Calculated properties

[DFT-r2SCAN] Sr2Ag3ZnAl4 in P-4m2: K0 = 63 GPa